- H2P2ZrO6, N substituting for O in a sheet, 1 in 18: r2SCAN meta-GGA (remark: doubtful) E_vac − E_VBM 6.34 eV
- CuBSSe (Cc), (010) surface, 14.4 Å film: HISS E_vac − E_VBM 6.24 eV
- In3Ga2As5(100) slab (C2, no. 5), 18.7 Å thick layer: DFT-LDA E_vac − E_VBM 4.57 eV
- BaScAuSe3(010) slab (P21/m, no. 11), 8.1 Å thick layer: DFT (PBEsol) E_vac − E_VBM 4.93 eV